| compound | space group | theory | result |
|---|---|---|---|
| Cs2KCeF6 | Fm-3m | r2SCAN+U | site moments (Ce) 0.93 μB |
| Ga2InIr3 | P4/mmm, no. 123 | r²SCAN | unscreened plasma energy of free electrons 5.77 eV; least unscreened plasma energy over polarisations 5.54 eV; lowest plasmon 19.84 eV; sunlight absorbed by an opaque piece 44 %; daylight through a 10 nm film 31 %; width of hyperbolic range 0.00 eV |